DFT results

Q: What does r2SCAN give for Rb3AlP2 (Ibam)?
A: The E_form is -0.59 eV per atom.